Simulation summary

We ran r2SCAN+rVV10//rev-vdW-DF2 on splitting of Rh(CH2CHCH)(CO)2* into Rh(CO)2* and CH2CHCH* on the (111) face of rhodium with preadsorbed oxygen at 9.9 × 10¹⁴ cm⁻² (1.01 nm² cell) (remark: the same calculation in rev-vdW-DF2 missed its lab check on clean surfaces' barriers; the layer rearranges into a higher form than its reference, and a lower one may exist; the search may have missed a lower arrangement of the layer; the slab's lower magnetic state isn't used; it binds differently on the clean surface; the clean surface's value is doubtful) and found that its energy of the transition state less that on the clean surface, both relative to the gas is 3.47 eV. When an O atom (bonded to 3 Hf at 2.04 to 2.23 Å; 5.2 Å into the amorphous HfO2 from the electrode's outer plane) in a stack of Ru(0001)/a-HfO2/Ru(0001) is calculated with PBEsol ΔSCF on r2SCAN geometries (remark: atoms' shifts narrowly missed their lab check; one small model of the interface; the stack has a lower, rebuilt form; the oxide's binding energies are probably too high), the core-level O 1s binding energy (from the Fermi level, calibrated to one measured line) is 530.18 eV. We ran PBE0-D3(BJ)/SMD//B3LYP-D4 on Si-Si bond oxidation by H2O2 in water (silicon cluster model Si(OH)3-SiH3) (3 further explicit waters, etchant at 1 mol/L, multistep oxidation) (remark: this method missed its lab check) and found that its Gibbs energy of the reactant complex relative to the separated reactants (25 °C) is 14.7 kJ/mol, its Gibbs energy of the first intermediate relative to the separated reactants (adduct, 25 °C) is 67.1 kJ/mol, its Gibbs energy of the second intermediate relative to the separated reactants (adduct, 25 °C) is 59.9 kJ/mol, its Gibbs energy of the third transition state relative to the separated reactants (Si-O forms, Si-Si breaks, O-O breaks and 2 H transfers, 25 °C) is 88.9 kJ/mol and its Gibbs energy of the product complex relative to the separated reactants (25 °C) is -515.3 kJ/mol. When the polar Pca2₁ phase of ZrO2 with 3.12 cat.% Zn and compensating vacancies on 1.56% of O sites ((111) film at -2% biaxial strain, one quasi-random Zr31ZnO63 cell, single domain, axis 1 the long one and 3 along the polarization as counted from fluorite) is calculated with LDA (remark: not checked against measurements), the elastic constant C11 is 413 GPa, the elastic constant C22 is 383 GPa, the elastic constant C33 is 357 GPa, the elastic constant C23 is 132 GPa, the elastic constant C13 is 141 GPa and the elastic constant C12 is 179 GPa. When the phosphorus-phosphorus pair (P_Si–P_Si) in β-Si3N4 in No. 176 (charge -1, spin 1/2, about C1 symmetry, nucleus: Si with 4 N at 1.73 to 1.75 Å, 2.88 Å from the atom with the most spin) is calculated with HSE06 (remark: this charge is never the stable one; the isotropic part lacks core polarization), the isotropic ²⁹Si hyperfine coupling a is -29.6 MHz and the axial ²⁹Si hyperfine coupling b (A∥ = a + 2b) is -2.13 MHz. We ran LDA on perovskite SrHfO3 with 2 Y substituting for Sr and 1 Sr vacancy per 8 formula units (lowest arrangement found, stress-free, space group Pm, pseudocubic axes a ≤ b ≤ c, single domain at 0 K and fixed strain) (remark: not checked against measurements) and found that its permittivity between fields of ±1 MV/cm (along a) is 26.0, its polarization induced by 1 MV/cm (along a, in the stiffer sense) is 2.19 μC/cm², its energy density stored at 1 MV/cm (along a, in the stiffer sense) is 1.09 J/cm³, its polarization induced by 1 MV/cm (along a, in the softer sense) is 2.22 μC/cm² and its energy density stored at 1 MV/cm (along a, in the softer sense) is 1.12 J/cm³. When an In atom (bonded to 5 O at 2.05 to 2.40 Å; 3.2 Å from the defect's centre; 5.5 Å into the amorphous In3GaZn2O8 from the interface) at an O vacancy (charge +2; 2.8 Å into the amorphous In3GaZn2O8 from the interface) in a stack of amorphous Al2O3 on amorphous In3GaZn2O8 is calculated with PBEsol ΔSCF on HSE06 geometries (remark: atoms' shifts narrowly missed their lab check; one small model of the interface; includes a wider rearrangement of the stack; atoms move off their sites), the core-level In 3d binding-energy shift (relative to the mean line inside the amorphous In3GaZn2O8 without the defect) is 0.45 eV, the initial-state part of the In 3d shift (relative to the mean line inside the amorphous In3GaZn2O8 without the defect) is 0.48 eV and the final-state (screening) part of the In 3d shift (relative to the mean line inside the amorphous In3GaZn2O8 without the defect) is -0.03 eV. When the reaction CNH* → CN* + H* on Si-terminated TaSi2(10-12) is calculated with harmonic transition-state theory on RPBE//rev-vdW-DF2 (remark: the surface itself rearranges; the barrier may be far too high, as the path may not begin at the reactant's lowest pose), the log10 of the forward rate constant in s⁻¹ (200 °C) is 2.1, the log10 of the forward rate constant in s⁻¹ (300 °C) is 4.2, the log10 of the forward rate constant in s⁻¹ (400 °C) is 5.7 and the log10 of the backward rate constant in s⁻¹ (300 °C, per site at unit coverages) is 5.2.